Calculated properties

ferroelectric Pca2_1 Hf0.5Zr0.5O2(001) film sandwiched between Ti-terminated TiN(111) electrodes under short-circuit conditions, 8 cation planes thick, ordered alloy, rock-salt TiN strained to fit the film, abrupt single-domain model, polarization counted from cubic fluorite, with 1/2 O added for each outermost cation at its top interface, polarized away from the top interface; r2SCAN+rVV10 (remark: not checked against measurements; the film became distorted at an interface; the reference film became distorted at an interface); Φn(top interface) − Φn(stoichiometric top interface): -0.19 eV
AlCl3 adsorbed on GaN(0001), with three F for every four top Ga atoms, coverage 0.95 per nm², intact; RPBE-D3//r2SCAN+rVV10 (remark: not checked against measurements; partly dissociated, with a bond stretched by over 18%; the slab has an unscreened polarization field; at best metastable, as a reacted form is lower in r2SCAN+rVV10; a bond of the surface opens); adsorption energy relative to ½ Al2Cl6: -2.23 eV
the reaction CH2C* → CH2* + C* on Si-terminated NiSi2(111); optB88-vdW//rev-vdW-DF2 (remark: not checked against measurements); ΔE_rxn (species adsorbed separately): 1.37 eV
gaseous SiCl2(SH), name: dichloro(sulfanyl)silicon; PBE0-D3(BJ)//ωB97X-D3(BJ) (remark: not checked against measurements); vertical IP: 8.64 eV; IP_ad: 7.47 eV; electron affinity at the fixed neutral geometry: 1.61 eV; electron affinity (adiabatic): 2.55 eV; anion vertical electron detachment energy (VEDE): 3.43 eV